Computed values

Task: estimate the rev-vdW-DF2//r2SCAN+rVV10 result for the reaction Ge-H* + SiH2(NEt2)2 → Ge-SiH2(NEt2)* + HNEt2 (ligand exchange on a hydrogen-ended surface) on H-terminated Ge(100)-(2×1) with one H per dimer atom (1.28 nm² supercell) (remark: not checked against measurements).
Answer: adsorption energy prior to reaction, negative for binding -0.58 eV, E(separated products) − E(separated reactants) -0.13 eV, energy of reaction from isolated reactants to adsorbed products, before any product desorbs -0.37 eV and desorption energy of the volatile product 0.24 eV

Task: estimate the r2SCAN+rVV10 result for the band of the bend of SiH bonded to three Si (2 modes per cell) at the reacting site after the step O-H* + O-HfCl3* → (O)2HfCl2* + HCl (earlier: HfCl4 binds at O-H and loses Cl as HCl) on Si(100)-(2×1) with 0.5 ML OH and 0.5 ML H (one of each on every dimer, OH all on one side of the row) (1.2 nm² surface cell) (remark: the product may have lower forms).
Answer: harmonic wavenumber of the lowest mode in the band 605 cm-1 and ν̃_harm of the band's highest-wavenumber component 619 cm-1

Task: estimate the DD-PBE0 on HSE06 geometries result for Si<sub>P</sub> in zinc-blende gallium monophosphide [F-43m] (charge 0, spin 1/2, about Cs symmetry, nucleus: Si with 4 Ga at 2.36 to 2.45 Å, part of the defect and with the most spin) (remark: probably depends on the cell's size; sensitive to the k-mesh; the isotropic part lacks core polarization).
Answer: ²⁹Si isotropic hyperfine coupling constant -3.40 MHz and ²⁹Si anisotropic hyperfine parameter b (with A∥ = a + 2b) -23.7 MHz

Task: estimate the PBEsol on HSE06 geometries result for the Mo<sub>In</sub>–F<sub>i</sub> pair in bixbyite diindium trioxide [Ia-3] (charge +1, spin 1/2, on the In site with 6 O at a mean 2.19 Å, about C1 symmetry, nucleus: In with 6 O at 2.13 to 2.22 Å, 3.42 Å from the atom with the most spin).
Answer: quadrupolar coupling constant C<sub>Q</sub> of ¹¹⁵In 184 MHz and net spin within the atom's Voronoi cell 0.010 electrons

Task: estimate the harmonic transition-state theory on RPBE//rev-vdW-DF2 result for O<sub>3</sub>* → O<sub>2</sub>* + O* on EtCp-precovered Ir(111) (1.2 EtCp/nm²) (supercell area of 1.61 nm²) (remark: no saddle, as the path falls straight to the products).
Answer: lg(k<sub>rev</sub>/s⁻¹) at 300 °C, site-normalised, unit coverages -4.3 and base-10 logarithm of the reaction probability per incident gas molecule at 300 °C, if not blocked by the layer 0.0

Q: What does r2SCAN ΔSCF on HSE06 geometries give for a C atom (bonded to 4 Si at 1.83 to 1.91 Å; 2.2 Å from the defect's centre; 2.2 Å into the 4H-SiC from the interface) at interstitial H (charge -1; 3.7 Å into the 4H-SiC from the interface) in a stack of nitrided SiO<sub>2</sub>/4H-SiC(11-20) (remark: atoms' shifts narrowly missed their lab check; one small model of the interface)?
A: The shift in the carbon 1s core-electron binding energy from its mean inside the pristine 4H-SiC is -0.68 eV.

Q: What does LAK on r2SCAN geometries give for an O atom (bonded to 2 Ga and 2 Zn; 3.40 Å from the defect) at interstitial H (charge -1; as a hydroxyl; nearest metals Zn at 2.4 Å, Ga at 2.5 Å, Ga at 2.6 Å, Zn at 2.7 Å and Ga at 3.0 Å) in amorphous Ga-Zn oxide (Ga:Zn = 1:1) (remark: such values missed their lab check; a learned potential made the glass; metals trap two of the electrons; includes a lasting rearrangement of the glass)?
A: The ¹⁷O quadrupole coupling constant (C_Q) is 2.11 MHz.

Q: What does r2SCAN+rVV10 give for the etch step (*Si)Ge(OH)3 + H2O(g) + H2O(g) → *SiH + Ge(OH)4(g) + H2O(g) (H2O breaking the last Ge-Si back bond, with a second H2O as the proton's relay; once the site has reacted with 2 H2O) on Si<sub>0.5</sub>Ge<sub>0.5</sub>(100)-2×1 with one H saturating the dangling bond of each dimer atom (at the Ge atom initially coordinated to three O at 1.78, 1.79 and 1.80 Å and one Si at 2.39 Å, breaking the 2.39 Å bond, 1.22 nm² supercell) (remark: its k-points omit Γ, so the gap may be too wide; one random arrangement of the alloy)?
A: The calculated band gap of the thin slab before the reaction step, including surface states is 1.78 eV.

Q: What does rev-vdW-DF2 give for the band of the symmetric N-H stretch of NH2 bonded to Hf (one mode per cell) at the reacting site before the step N-HfCl2(NH2)* + NH3 → N-HfCl(NH2)2* + HCl (earlier: HfCl4 binds at N-H and loses Cl as HCl, then NH3 replaces the grafted group's Cl with NH2, releasing HCl) on β-Si3N4(0001) with 6.0 NH2 and 6.0 NH per nm² (1.5 nm² cell) (remark: not checked against measurements)?
A: The IR intensity per cell with the field normal to the surface is 0.4 km/mol.

Task: estimate the HISS result for a regular Si-Si bond with added OH near the interface of Si4O5N2 on Si(001) (1.0 Å deep in Si, measured from interface 1) (remark: one site in one model; a lower structure may be missing; not checked against measurements).
Answer: ΔE of passivation with O<sub>2</sub> and H<sub>2</sub> molecular references at E<sub>F</sub> = E<sub>midgap</sub>(Si), negative = exothermic -3.83 eV and passivation energy with H<sub>2</sub>O, releasing 1/2 H<sub>2</sub> (negative if exothermic, Fermi level at Si midgap) -1.08 eV

Task: estimate the HSE06 hybrid DFT result for B on Ga's site next to Mg on Ga's site in wurtzite GaN [P63mc] (in its lowest form at each charge) (remark: not checked against measurements).
Answer: hydrostatic strain-induced shift in formation energy for charge state q = 0 at ΔV/V = -1.5% -72 meV, hydrostatic strain-induced shift in formation energy for charge state q = 0 at ΔV/V = +1.5% 61 meV, strain-induced shift in formation energy under -2% in-plane biaxial strain on (001), charge state q = 0 -62 meV, strain-induced shift in formation energy under +2% in-plane biaxial strain on (001), charge state q = 0 -55 meV, E<sub>form</sub>(ε = -1%) − E<sub>form</sub>(ε = 0), uniaxial σ ∥ [100], q = 0, lowest-energy orientation -42 meV and E<sub>form</sub>(ε = +1%) − E<sub>form</sub>(ε = 0), uniaxial σ ∥ [100], q = 0, lowest-energy orientation -32 meV

Q: What does PBEsol (partly with r2SCAN force constants) + T-matrix and Boltzmann transport give for Fe<sub>Al</sub> in zinc-blende aluminum monophosphide (neutral charge state, spin magnetic moment 5 μ<sub>B</sub>) (remark: the same calculation in r2SCAN missed its lab check; leaves out scattering by the defect's spin or reorientation)?
A: The defect density threshold for 10% suppression of κ<sub>ph</sub> at T = 300 K is 1.5e+19 cm⁻³ and the defect density threshold for 50% suppression of κ<sub>ph</sub> at T = 300 K is 2.4e+20 cm⁻³.

Task: estimate the rev-vdW-DF2 result for an ordered monolayer of the carboxylic acid C13H23F3O2 (R-COOH → RCOO* + ½ H2, R = 12,12,12-trifluorododecyl) on bare TiN(100) surface (molecular coverage 3.2 nm⁻², 2 per periodic cell).
Answer: N<sub>gauche</sub> in the tails 0 per cell, mean count of surface attachment bonds 2 per molecule and mean bond length between adsorbate O and surface Ti 2.09 Å

Task: estimate the rev-vdW-DF2 result for the transition state for diffusion of O into the Mo/Si-terminated tetragonal MoSi2(110) surface (9.3 at./nm² of adsorbed O (5 per simulation cell), path linking the weakest-bound atom's most stable surface and subsurface (to 2.15 Å depth) sites, others as surface spectators) (remark: a whole plane shifted sideways, so it may depend on the slab's size; the highest saddle may be that of a move along the surface; the saddle leads to a state with a displaced host atom; the saddle leads to a state with another adatom moved).
Answer: O vibrational frequency (lower of two transverse modes, frozen lattice) 341 cm-1 and frozen-host vibration frequency of the oxygen atom for the harder of its two modes transverse to the path 661 cm-1

Task: estimate the RPBE on rescaled r2SCAN geometries result for the Cu-C pair (Cu on Ru's site and interstitial C) in Ru [P63/mmc] (96-site supercell, 4.48 Å apart, sharing 1 host neighbour, C beside 6 Ru) (remark: not checked against measurements).
Answer: binding energy (positive for attraction) 0.043 eV

Task: estimate the HISS result for a Si dangling bond (backed by three Si) with added F near the interface of HfO2/SiO2 on Si(001) (model 2) (d = 0.8 Å into Si, interface 1: upper Si(001)/SiO<sub>2</sub>) (remark: one site in one model; shallow levels aren't counted; a lower structure may be missing).
Answer: q for all E<sub>F</sub> within the Si band gap 0.00 e